{"formula": "A15 V₃Ir", "xc": "PBEsol+DMFT", "highest long-lived on-site d-electron moment in the paramagnetic (PM) phase [Bohr magnetons]": 0.138, "max. d-shell μ_inst [Bohr magnetons]": 1.850}
{"formula": "ZrNi₄In", "sg": "F-43m, No. 216", "case": "Au replacing Ni, substitution level 1/16", "xc": "r2SCAN+rVV10", "density of states within about 0.4 eV of the Fermi energy [states/eV per atom]": 0.791}
{"formula": "Ga4AlSb5", "sg": "I-4m2", "case": "(100) surface, 8.7 Å film", "xc": "PBEsol", "E_vac − E_VBM [eV]": 4.61}
{"formula": "alpha-BaHfP₂O₈", "xc": "PBEsol", "V/N [Å^3/atom]": 14.7}
{"formula": "Pb₇S₃Se₄", "sg": "C2/m, No. 12", "case": "neutral Se-on-S antisite (site 2 of 2), 28-atom supercell, referenced to the pure elements", "xc": "r2SCAN", "formation energy [eV]": 0.01}
{"formula": "Fe₄Al₃Si(110)", "sg": "P4/mmm, No. 123", "case": "7.9 Å thick film", "xc": "PET-OMat-S (machine-learned potential)", "surface energy per unit area [J/m^2]": 1.93}
{"formula": "SrCaSi₂N₂", "sg": "P2₁/m, No. 11", "xc": "N12", "density of states within about 0.4 eV of the Fermi energy [states/eV per atom]": 0.136}
{"formula": "Co₅Si₃", "sg": "P6₃/mcm, No. 193", "case": "neutral Co-site vacancy (8-fold site), 32-atom simulation cell, Co-rich chemical potentials", "xc": "SevenNet-l3i5 (machine-learned potential)", "formation energy [eV]": 0.75}